Compound	Case	Method	Remark	Result
tetragonal Hf0.5Zr0.5O2 (P42/nmc) whose cation sites are 3.12% La and 3.12% Sc and whose O sites are 1.56% vacant for charge compensation	relaxed lattice parameters and positions (zero stress), one Hf15Zr15LaScO63 SQS, no configurational averaging	DFT (LDA)	not checked against measurements; the tetragonal cell is distorted, and is tetragonal only on average	calculated energy gap (counting any defect levels) 4.06 eV
F–Pb pair (neutral atoms, isolated)	lowest electronic state found, classical scattering, repulsive part of the potential, Pb projectile on a stationary F target, lab-frame energy	scalar-relativistic r2SCAN	not checked against measurements	nuclear stopping cross section at 1191 eV 644 eV Å²; nuclear stopping cross section at 3572 eV 1180 eV Å²; nuclear stopping cross section at 11906 eV 2010 eV Å²; nuclear stopping cross section at 35719 eV 2940 eV Å²
gaseous PhNMe2	name: N,N-dimethylaniline	ωB97X-D3(BJ)	-	Hirshfeld group charge of each CH3 0.09 e; net atomic charge of nitrogen in the Hirshfeld scheme -0.11 e; Hirshfeld charge on the C atom not bonded to H 0.04 e; minimum Hirshfeld charge on a single CH group -0.03 e; highest q_Hirshfeld among the CH groups 0.00 e
stepped Ir(211) with one Ir atom at a depth of 4.6 Å replaced by B	B does not stay on-site when relaxed	RPBE on rescaled rev-vdW-DF2 geometries	the same calculation in rev-vdW-DF2 missed its lab check on pure metals	formation energy of substitutional B at the Ir site relative to BH3(g) − 3/2 H2(g) and Ir(s) 0.67 eV
gaseous BCl2(OSiH3)	name: dichloro(siloxy)borane	CCSD(T)//ωB97X-D3(BJ)	not checked against measurements	vertical ionization energy 11.65 eV; first adiabatic ionization energy 10.79 eV
TiCl4 on Ru(0001) precovered with 0.25 ML O in hcp sites, (2×2) cell	coverage 0.99 per nm², reacted: split into TiCl3 (on O and Ru) and Cl (on Ru), 1 Ti-Cl bond opened	vdW-DF2	not checked against measurements; other products may be lower	reactive chemisorption energy, gas-phase reference (negative = exothermic) -1.98 eV
gaseous NCl3	name: nitrogen trichloride	binary-encounter-Bethe (BEB) theory on Hartree-Fock orbitals with an ωB97M-V threshold	not checked against measurements	maximum total EI cross section 10.6 Å²; electron energy at the ionization cross section maximum 75 eV
interstitial H in amorphous In-Ga-Zn oxide (In:Ga:Zn = 1:2:1)	charge +1, as a hydroxyl whose O is bonded to In at 2.12 Å, In at 2.31 Å, with the next O 2.31 Å from H	DFT (r2SCAN)	a learned potential made the glass; this method's wavenumbers just missed their lab check	harmonic O-H stretching frequency 3732 cm^-1; O–H bond distance 0.967 Å; Bader charge of H 0.58 e
Ti(0001) with adsorbed HF and no other surface species or termination layer	coverage 0.84 per nm², reacted: split into F (on Ti) and H (on Ti), 1 F-H bond opened	rev-vdW-DF2	the same calculation in r2SCAN+rVV10 missed its lab check; the program warned about an electronic state	reactive chemisorption energy, gas-phase reference (negative = exothermic) -3.92 eV
gaseous IrClF5	-	ωB97M-V//ωB97X-D3(BJ)	-	spin multiplicity of the ground state 4
aqueous cleavage of the Si-Ge bond of Si(OSiH3)(GeH3)2-GeH3 (a cluster model of SiGe under its native oxide) by F⁻	3 additional explicit water molecules, 1 M etchant, associative mechanism	ωB97M-V/C-PCM//B3LYP-D4	this method missed its lab check; the change with temperature is unreliable; ωB97M-V's barriers for Ge and SiGe are far above those from measured etch rates	log10 of the per-bond transition state theory rate in s⁻¹ at 80 °C in 1 M etchant 2.5
gas-phase dissociation As(tBu) → As + tBu	-	r2SCAN-D4//ωB97X-D3(BJ)	not checked against measurements	BDE at 0 K 1.95 eV